First-principles data

epsilon-GaSe was studied in DFT-r2SCAN, where its computed Kane energy EP of the lowest direct interband transition equals 3.12 eV.

TiSi39C40 (space group Pm, No. 6) (gap: HSE06, wavelength: 589, thickness: 500) was studied in DFT-r2SCAN, where its computed Kane energy EP of the lowest direct interband transition equals 0.01 eV.